Simulation summary

1. Ba2LaTaO6 (space group Pm, #6), Ta_i^{0} center, 30-atom cell: r²SCAN net spin magnetic moment per cell 1 Bohr magnetons
2. ordered Ga0.5Al1.5S3(010) surface (space group Cm, #8), 5.4 Å film: GGA-PBEsol ⟨dNN⟩ 2.228 angstrom, slab thickness d between the centres of the outermost atoms 6.244 angstrom, minimum interatomic distance 2.176 angstrom
3. Li4Ag2InBi (space group R3m), (11-20) surface, 11.6 Å film: PW91 average DOS within approximately ±0.2 eV of the Fermi level 0.290 states/eV per atom
4. Si5C3SnGe (space group Cm, #8): PET-OMat-S (machine-learned potential) (remark: doubtful: the cell and its end members may not have kept one structure) enthalpy of mixing ΔH_mix from the Cm end members Si5C3Ge2 and Si5C3Sn2 27.91 meV atom⁻¹